Computed values

crystal  symmetry  case  theory  E_A − E_V of the dopant [eV]  ionization energy of the deepest defect level, measured from the nearer band edge [eV]
ordered LiMg0.4Cd0.4Zn0.2TeBr  Pmm2  Br-site Se  r²SCAN, against HSE06's band edges  0.20  0.20
double perovskite barium indium tantalate  -  Ba-site K  r²SCAN, against HSE06's band edges  0.60  0.60
In3RhO6 (indium rhodium oxide)  Ia-3  In-site Cd  r²SCAN, against HSE06's band edges  0.69  0.69
strontium aluminum niobate (Sr2AlNbO6)  Fm-3m  Sr-site Na  r²SCAN, against HSE06's band edges  0.47  0.47